Computed values

PBEsol ΔSCF on r2SCAN+rVV10 geometries run on amorphous Si3N4 bearing 4.3 NH2 groups and 4.3 NH groups per square nanometer, C atom (in C2F3O2; bonded to 3 F and C) of reacted CF3COOH (split into C2F3O2 (on Si) and H (on N)), adsorbed at a surface density of 0.86 × 10¹⁴ per cm² (remark: its lab check passed, but had no case like this; one small patch, and a learned potential made the glass; the surface is metastable, as it has a lower form; other products may be lower; less sure, as electrons probably drifted into a level that the hole pulls down) finished: E_B(C 1s) (adsorbate-free surface E_vac = 0, calibrated to one experimental line) = 296.94 eV
r2SCAN ΔSCF on r2SCAN+rVV10 geometries run on hydroxylated wurtzite ZnO(0001) (5.6 bridging OH/nm²), O atom (in C2H5O3Zn; bonded to H and O; accepting an H bond from O, donating an H bond to O) of the adsorbed product of the step O-ZnEt* + O3 → O-Zn(CH2CH2-OOOH)* (earlier: ZnEt2 binds at O-H and loses Et as C2H6), adsorbed at a surface density of 0.92 × 10¹⁴ per cm² (remark: its lab check passed, but had no case like this; the slab has an unscreened polarization field; the product may have lower forms; less sure, as electrons probably drifted into a level that the hole pulls down) finished: screening component of the substrate-referenced oxygen 1s binding-energy shift = 0.90 eV
ωB97X-D3(BJ) run on gaseous CoHF2⁺, quartet, rearranged, cation of: difluorohydridocobalt finished: minimum F atomic spin population (Hirshfeld) = 0.02, maximum Hirshfeld N_α − N_β on one F atom = 0.21
r2SCAN meta-GGA run on O vacancy with 2 H added, near the interface between amorphous SiO2 and the amorphous InGaZnO4 beneath it (model 2), 1.2 Å from interface 1 on the amorphous InGaZnO4 side (remark: one site in one model; the defect moves or rebonds away from this site; a nearby site is lower; a lower structure may be missing; the passivant doesn't stay bonded at the defect; an unsure charge correction; not checked against measurements) finished: BE (positive if bound) vs. 2 separate interstitial H 5.0 Å into a-InGaZnO4, E_F set at the a-InGaZnO4 VBM = 1.14 eV, interstitial-H binding energy (positive if bound) relative to 2 separate H_i 5.0 Å into amorphous InGaZnO4, Fermi energy at the a-InGaZnO4 CBM = 1.14 eV
transition-state theory on PBE0-D3(BJ) run on the gas-phase reaction Mo(NtBu)2(StBu)2 + NH3 → Mo(NtBu)2(NH2)(StBu) + tBuSH (remark: not checked against measurements; the barrier from the reactants' complex may be much higher) finished: decadic logarithm of the rate per molecule (s⁻¹) at T = 200 °C with 100 Pa of the co-reactant = -7.4, decadic logarithm of the rate per molecule (s⁻¹) at T = 300 °C with 100 Pa of the co-reactant = -5.6, decadic logarithm of the rate per molecule (s⁻¹) at T = 400 °C with 100 Pa of the co-reactant = -4.4
HSE06 ΔSCF run on model 3 of SiO2 on polar 4H-SiC surfaces, mean line of the regular Si atoms inside the amorphous SiO2 in a stack (remark: one small model of the interface; includes this model's interface dipole) finished: Si 2p core-electron binding energy (CEBE) from the 4H-SiC VBM, with one-line calibration to experiment = 102.11 eV
LAK on r2SCAN geometries run on amorphous InGaZnO4 generated with a cooling rate of 3 K/ps, Zn atom (bonded to 4 O at 1.92 to 2.02 Å), pristine, quenched model 1 (remark: such values missed their lab check; a learned potential made the glass) finished: ⁶⁷Zn NQCC (C_Q) = 13.8 MHz
r2SCAN+rVV10 run on Sr3Ti2O7:Hf (Ruddlesden-Popper structure, 2 Hf in place of Ti per 2 f.u.), lowest arrangement found, stress-free, space group Cc (remark: not checked against measurements) finished: mean distance between strontium and its coordinating neighbours = 2.675 angstrom, minimum bond length around Sr = 2.445 angstrom, Sr effective coordination number = 8.4, largest Sr displacement magnitude u_max from ideal positions = 0.16 angstrom, mean distance between titanium and its coordinating neighbours = 1.962 angstrom, minimum bond length around Ti = 1.914 angstrom
r2SCAN+rVV10 run on EtI adsorbed on TiN(111), with a full layer of O in the places of the next N, and H on one O in three, molecular adsorption, coverage 1.08 nm⁻² (remark: an idealized termination) finished: slab deformation energy = 0.01 eV, deformation energy of the adsorbate = 0.00 eV, adsorbate-surface interaction energy relative to the deformed fragments = -0.57 eV, nonlocal vdW term of the adsorption energy = -0.29 eV
scalar-relativistic r2SCAN run on an isolated pair of neutral Zn and Kr atoms, lowest electronic state found finished: ε_HOMO(R = 3.25 Å) = -5.98 eV, ε_HOMO(R = 3.5 Å) = -6.09 eV
LDA on r2SCAN+rVV10 geometries run on free-standing (010) slab of polar orthorhombic (Pca21) ZrO2 with 4 cation layers, polar along c, each face carrying 2 H2O per 27 Å² surface cell (remark: not checked against measurements; it may have no barrier to the lower form; sensitive to the arrangement of H; only metastable) finished: magnitude of the vacuum-level step across the film = 0.00 eV
ωB97X-D3(BJ) run on gaseous Ta(NtBu)(NH2)3⁻, doublet, anion of: triamido(tert-butylimido)tantalum (remark: the ion is at best metastable) finished: minimum Hirshfeld fragment spin population ρ_s among the NH₂ ligands = 0.02, highest Hirshfeld spin population of any NH2 group = 0.08
r2SCAN-D4//ωB97X-D3(BJ) run on AlH2⁻ + I dissociation channel of electron attachment to an isolated AlH2I molecule (remark: not checked against measurements) finished: thermochemical threshold at 0 K = 2.62 eV
PBE0-D3(BJ) run on gas-phase reaction Ta(NEt2)5 + NH3 → Ta(NH2)(NEt2)4 + HNEt2 (remark: not checked against measurements) finished: ΔH_298K for the reaction = -8.7 kJ mol⁻¹, reaction entropy change at 298 K, 1 bar = 58 J/(mol K)
r2SCAN+rVV10 run on (110)-oriented rutile SnO2 with a bare surface, ligand transfer O* + Hacac → O-H* + acac*, which hands acac to a top Sn atom (originally bonded to 5 O), lateral cell area of 1.29 nm² (remark: not checked against measurements; a higher saddle may lie on the way; no saddle was found; sensitive to the slab's thickness; the barrier from the intact adsorbed state is unknown) finished: activation barrier from the start of the path = 0.00 eV
r2SCAN+rVV10 run on gaseous tricarbonyl(2,3-dimethylbutadiene)ruthenium (Ru(dmbd)(CO)3), C atom (bonded to 2 H, C and Ru; one of 2 alike), single molecule in vacuum finished: r(C-H) = 1.08 angstrom, C-C bond distance = 1.44 angstrom, r(C-Ru) = 2.20 angstrom